Computed values

DFT-r2SCAN predicts that Nb$_2$RuPt in #123 has a compression modulus of 248 GPa.
r2SCAN+rVV10 predicts that SrZn$_4$Se$_5$ in #198 has a compression modulus of 52 GPa.
DFT-r2SCAN gives YNiSi$_3$ in #65 a compression modulus of 128 GPa.
DFT-r2SCAN predicts that Mn$_3$O(SeO$_3$)$_3$ in #12 has a compression modulus of 45 GPa.
r2SCAN+rVV10 predicts that Sc$_6$Sb$_5$Se in #12 has a compression modulus of 74 GPa.
DFT-r2SCAN predicts that Hf$_3$GaC in #63 has a compression modulus of 157 GPa.
DFT-r2SCAN gives Cu$_2$Mn$_4$TeSe$_6$S in #166 a compression modulus of 70 GPa.
r2SCAN+U gives Ba$_{15}$EuNi$_{16}$O$_{32}$ in #6 a compression modulus of 75 GPa.
r2SCAN+U predicts that triclinic LiVO(PO$_4$) has a compression modulus of 91 GPa.
DFT-r2SCAN gives Hf2O(PO4)2 in Cmce a compression modulus of 169 GPa.
DFT-r2SCAN predicts that NiAu$_7$In in #149 has a compression modulus of 149 GPa.
r2SCAN+D4 predicts that YAlI2Br4 in P-1 has a compression modulus of 8 GPa.
r2SCAN+rVV10 predicts that Sc$_2$S$_3$ in #8 has a compression modulus of 68 GPa.
DFT-r2SCAN gives Rb$_2$Lu$_2$Ti$_3$O$_{10}$ in #14 a compression modulus of 93 GPa.
DFT-r2SCAN gives Cr$_3$SnC$_6$SbTe$_2$ in #156 a compression modulus of 51 GPa.
r2SCAN+U predicts that CuTa$_{16}$Mo$_7$O$_{48}$ in #1 has a compression modulus of 123 GPa.
DFT-r2SCAN gives RbCuPtS$_3$ in #162 a compression modulus of 59 GPa.
DFT-PBEsol predicts that Sc$_3$CO$_2$ in #12 has a compression modulus of 181 GPa.
DFT-r2SCAN predicts that Mg17Zn5Ga2Se24 in Pm has a compression modulus of 48 GPa.
r2SCAN+rVV10 gives Ru$_4$ZnGa$_2$Sn in #123 a compression modulus of 219 GPa.
r2SCAN+rVV10 predicts that Cu$_3$Al$_5$As$_2$Se$_6$ in #217 has a compression modulus of 75 GPa.
DFT-r2SCAN predicts that ThSnGe in #63 has a compression modulus of 88 GPa.
DFT-r2SCAN predicts that Ba$_{24}$LaO$_{25}$ in #166 has a compression modulus of 76 GPa.
DFT-r2SCAN gives Mg$_4$VO$_5$ in #166 a compression modulus of 171 GPa.